Calculated properties

Within PBEsol, F on a 3-fold site in a 4 nm HfO2 film over a 1.6 nm SiO2 interfacial layer with a +0.2 V dipole layer is found to have an equivalent oxide thickness of 2.50 nm.